Computed values

formula; symmetry; theory; volume per atom [A^3/atom]
monoclinic CuSc2TaN4; P2_1/c; DFT (r2SCAN); 12
FeMoO4; Cc; r2SCAN+U; 12
trigonal MoCu3; P3; DFT (r2SCAN); 13
monoclinic InCr2BS6; C2/m; r2SCAN+rVV10; 19
orthorhombic Li4Ca18Ni5Pd9N9; Pmmm; DFT (r2SCAN); 18
Zn5O4; P-4m2; DFT (r2SCAN); 12
tetragonal Al9P; P4/mmm; DFT (r2SCAN); 16
Ti2MnCuAl4; P4/mmm; DFT (PBEsol); 14
In2RuMoSe6; P-1; r2SCAN+rVV10; 24
CuSnP; Pnma; r2SCAN+rVV10; 20
ZrSi2N4; P61; DFT (r2SCAN); 12
monoclinic Ni2InAlO5; C2/m; r2SCAN+U; 10